Calculated properties

Task: estimate the GGA-PBE result for MnVC$_{2}$ (P$\bar{6}$m2, #187) ([0001] axis strained uniaxially by -1%).
Answer: density of electronic states g(E) within roughly 0.2 eV on either side of the Fermi level 0.384 states/eV per atom and average Fermi velocity 2.366 10⁵ m/s

Task: estimate the r²SCAN result for Fe (elemental iron) (Fm$\bar{3}$m, #225) (remark: doubtful).
Answer: density of electronic states g(E) within roughly 0.2 eV on either side of the Fermi level 1.595 states/eV per atom and average Fermi velocity 3.763 10⁵ m/s

Task: estimate the GGA-PBE result for HfVNb2N4 (P2/m) (+1.6% biaxial strain in the (100) plane).
Answer: density of electronic states g(E) within roughly 0.2 eV on either side of the Fermi level 0.556 states/eV per atom, strain energy per atom 6.993 meV atom⁻¹ and mean in-plane stress σ$_{∥}$ (positive = tensile) 6.696 GPa

Q: What does r²SCAN give for MoCoIr (Imma, #74)?
A: The density of electronic states g(E) within roughly 0.2 eV on either side of the Fermi level is 0.991 states/eV per atom, the spin polarisation near the Fermi level is -23.86 % and the largest on-site spin moment is 1.573 μ_B.

Q: What does r²SCAN give for V2N (I41/amd)?
A: The density of electronic states g(E) within roughly 0.2 eV on either side of the Fermi level is 0.850 states/eV per atom.

Task: estimate the GGA-PBEsol result for ordered Hf$_{0.25}$Ti$_{0.75}$N (Cmmm, #65) (biaxially strained by +2% in the (001) plane, cell otherwise fixed).
Answer: density of electronic states g(E) within roughly 0.2 eV on either side of the Fermi level 0.446 states/eV per atom, strain energy per atom 16.01 meV atom⁻¹ and mean in-plane stress σ$_{∥}$ (positive = tensile) 12.64 GPa

Q: What does GGA-PBEsol give for PbSiGe2 (P-4m2) (+1% uniaxial strain along [110]) (remark: doubtful)?
A: The density of electronic states g(E) within roughly 0.2 eV on either side of the Fermi level is 0.098 states/eV per atom.

Q: What does GGA-PBEsol give for Sn$_{2}$PbSi (Pmm2, #25) (remark: doubtful)?
A: The density of electronic states g(E) within roughly 0.2 eV on either side of the Fermi level is 0.109 states/eV per atom.

Task: estimate the rev-vdW-DF2 result for ZrTi$_{2}$Si$_{2}$Ge (Cmmm, #65).
Answer: density of electronic states g(E) within roughly 0.2 eV on either side of the Fermi level 0.565 states/eV per atom

Q: What does GGA-PBE give for ordered Si$_{0.5}$Ge$_{0.5}$ (P6$_{3}$/mmc, #194) (remark: doubtful)?
A: The density of electronic states g(E) within roughly 0.2 eV on either side of the Fermi level is 0.349 states/eV per atom.

Task: estimate the GGA-PBEsol result for Mn$_{2}$CoFe (P4/mmm, #123).
Answer: density of electronic states g(E) within roughly 0.2 eV on either side of the Fermi level 0.949 states/eV per atom, average Fermi velocity 2.315 10⁵ m/s, spin polarisation near the Fermi level 75.58 % and largest on-site spin moment 2.307 μ_B

Task: estimate the PW91 result for NiCoAl (F-43m) (-2.25% biaxial strain in the (001) plane).
Answer: density of electronic states g(E) within roughly 0.2 eV on either side of the Fermi level 1.550 states/eV per atom, average Fermi velocity 1.677 10⁵ m/s, spin polarisation near the Fermi level -65.39 % and largest on-site spin moment 0.729 μ_B